Calculated properties

We ran ωB97M-V/SMD//B3LYP-D4 on the second intermediate in the aqueous oxidation of the Al-Sb bond of Al(OH)2(H2O)-SbH2 (a cluster model of AlSb) by H2O2 (3 further explicit waters, etchant at 1 mol/L, multistep oxidation; at this point: with the bond whole and a new group other than water on the metal) and found that its WBI of the Al–Sb bond to the leaving group is 0.90, its q_IAO(central Al) is 1.23 e and its leaving-antimony IAO charge is -0.04 e.
When the first intermediate in the aqueous oxidation of the Al-Sb bond of Al(OH)2(H2O)-SbH2 (a cluster model of AlSb) by H2O2 (3 further explicit waters, etchant at 1 mol/L, multistep oxidation; at this point: with the bond whole and a new group other than water on the metal) is calculated with ωB97M-V/SMD//B3LYP-D4, the WBI of the Al–Sb bond to the leaving group is 0.83, the q_IAO(central Al) is 1.20 e and the leaving-antimony IAO charge is -0.11 e.
We ran ωB97M-V/SMD//B3LYP-D4 on intermediate 1 in the scission of the Al-Sb bond of AlSb (cluster model Al(OH)2(H2O)-SbH2) by HF in an aqueous medium (3 further explicit waters, etchant at 1 mol/L, a path on which the metal first binds the new group; at this point: with the bond whole and a new group other than water on the metal) and found that its WBI of the Al–Sb bond to the leaving group is 0.89, its q_IAO(central Al) is 1.29 e, its leaving-antimony IAO charge is -0.07 e and its new-bond Al–F Wiberg index is 0.56.